Calculated properties

dimerized Si(100)-(2×1) with one terminal Si-H bond per dimer atom, etch step (*Si)2(*SiH)SiF + HF(g) → (*Si)(*SiH)SiF2 + *SiH (HF breaking the Si-Si back bond; doped with P; P in place of a subsurface Si, two bonds from the site), computational cell spanning 1.18 nm² in the surface plane by rev-vdW-DF2//r²SCAN+rVV10 (remark: not checked against measurements; a state is metallic, and so sensitive to the k-mesh; for very heavy doping, and the dopant's effect is uncertain by about 0.1 eV) -> reaction energy (from the separated reactants to the product) -0.56 eV
amorphous SiO_x (x = 1.75) in a supercell of composition Si40O70, reaction Si-Si + HBr → Si-Br + H-Si of one molecule with one Si-Si bond, for a typical Si–Si bond of 2.35 Å, with 3 O and 1 Si neighbors on the attacked atom and 3 O and 1 Si on the leaving atom, whose other bonds make angles of 106°, 109° and 117° with this bond by r²SCAN on r²SCAN+rVV10 geometries (remark: the same calculation in r2SCAN+rVV10 missed its lab check on reaction energies; the glass is a bond-switching model; other bonds change too) -> reaction energy (from the free gas and the empty glass, negative if favourable) 1.22 eV
P-doped amorphous SiO2 (PSG) with eight Si atoms for every P atom (simulation cell Si32P4O74), reaction P-O + H2S → P-SH + H-O of one molecule with one P-O bond, minimum from a search over such bonds by rev-vdW-DF2 on r²SCAN+rVV10 geometries (remark: the same calculation in r2SCAN+rVV10 missed its lab check on reaction energies; the glass is a bond-switching model) -> reaction energy (from the free gas and the empty glass, negative if favourable) -0.18 eV
the reaction cyclo[C(CH3)N(CH3)SiHN(CH3)]* → cyclo[C(CH3)N(CH3)SiN(CH3)]* + H* on Ni(111) by rev-vdW-DF2 (remark: not checked against measurements) -> reaction energy (each species adsorbed separately) -0.50 eV
reaction Al(C2H5)(Cp)* → Al(Cp)* + C2H5* on Al/Cu-terminated θ-CuAl2(101) by r²SCAN+rVV10//rev-vdW-DF2 (remark: this method puts whole depositions too far uphill) -> reaction energy (each species adsorbed separately) -0.14 eV
Al(N,N'-diisopropylacetamidinate)Cl2* → AlCl2* + N,N'-diisopropylacetamidinate* on Al-terminated Ni2Al3(10-11), iPr-amd: N,N'-diisopropylacetamidinate by r²SCAN+rVV10//rev-vdW-DF2 (remark: this method puts whole depositions too far uphill) -> reaction energy (each species adsorbed separately) -0.33 eV
otherwise chlorine-covered germanium (001)-(2×1) surface, reaction SnCl2(g) → SnCl2* (addition to dangling bonds; the Sn atom bridges the two sites) at the two atoms of one dimer (bare Ge and bare Ge), cell cross-section 2.56 nm² parallel to the surface by r²SCAN+rVV10 (remark: not checked against measurements) -> reaction energy (from the separated reactants to the product) -1.01 eV
LaF3(0001), ligand transfer F* + AlCl(CH3)2 → CH3* + AlFCl(CH3), which hands CH3 to a top La atom (originally bonded to 9 F; already with 2 CH3 in place of as many F), 1.33 nm² cell by rev-vdW-DF2//r²SCAN+rVV10 (remark: not checked against measurements; the ligand ends on another atom) -> reaction energy (from the separated reactants to the separated products) 1.00 eV, desorption energy of the gaseous product 1.73 eV
reaction Hf(CpH)* → Hf* + CpH* on Hf/N-terminated HfN(100) by optB88-vdW//rev-vdW-DF2 (remark: this method puts whole depositions too far uphill) -> reaction energy (each species adsorbed separately) 0.87 eV
the reaction HCHO* → CH2* + O* on Ru(0001) precovered with 1.3 cod per nm², 1.59 nm² cell, cod: 1,5-cyclooctadiene by r²SCAN+rVV10//rev-vdW-DF2 (remark: not checked against measurements) -> reaction energy (each species adsorbed separately) -1.17 eV
Al(C2H5)2(dmap)* → Al(C2H5)2* + dmap* step on the Al-terminated (100) facet of NiAl, dmap: 1-dimethylamino-2-propoxide by rev-vdW-DF2 (remark: this method puts whole depositions too far uphill) -> reaction energy (each species adsorbed separately) -0.24 eV
reaction Ir(cod)(Cp)* → Ir(Cp)* + cod* on Ir(100), cod: 1,5-cyclooctadiene by r²SCAN+rVV10//rev-vdW-DF2 (remark: this method puts whole depositions too far uphill) -> reaction energy (each species adsorbed separately) -3.62 eV
reaction Si3H8* + F* → SiH3SiH2SiH2* + HF* on Si-terminated IrSi(011) (axes b < a < c) precovered with 5.1 F per nm², 1.57 nm² of surface per periodic cell by rev-vdW-DF2 (remark: not checked against measurements; an adsorbed state may be short-lived; it may split as it lands; the surface itself rearranges; the layer rearranges into a higher form than its reference, and a lower one may exist) -> reaction energy (each species adsorbed separately) -1.00 eV
SiO2(101) (α-cristobalite, 4.9 single silanols/nm²), reaction O-Y(C5H5)2* + H2O → O-Y(C5H5)(OH)* + CpH (co-reactant's ligand exchange; following O-H* + YCp3 → O-Y(C5H5)2* + CpH; the grafted Y is bonded to one O and one OH of the surface), calculated in a cell of 1.63 square nanometers by RPBE//r²SCAN+rVV10 (remark: not checked against measurements) -> reaction energy (from the separated reactants to the separated products) 0.18 eV, reaction energy (from the separated reactants to the separated products, at the best site found) -0.84 eV, reaction energy (from the separated reactants to the adsorbed products, before desorption) -0.08 eV, desorption energy of the gaseous product 0.26 eV
amorphous SrTiO3 network, reaction Ti-O + HF → Ti-F + H-O of one molecule with one Ti-O bond, at one 1.84 Å bond picked for a low product, with the attacked Ti bonded to 5 O, and the leaving O to 1 Ti and 4 Sr at angles of 89°, 95°, 105° and 159° to the bond by rev-vdW-DF2 on r²SCAN+rVV10 geometries (remark: the same calculation in r2SCAN+rVV10 missed its lab check on reaction energies; a learned potential made the glass; other bonds change too; the search is unsure in glasses with a metal; the molecule falls apart with no barrier; the attacked bond doesn't fully break) -> reaction energy (from the free gas and the empty glass, negative if favourable) -1.92 eV
the reaction Al(N(CH3)2)(Me-amd)* → Al(Me-amd)* + N(CH3)2* on Al/Ru-terminated RuAl(110), Me-amd: N,N'-dimethylacetamidinate by RPBE//rev-vdW-DF2 (remark: this method puts whole depositions too far uphill) -> reaction energy (each species adsorbed separately) 0.31 eV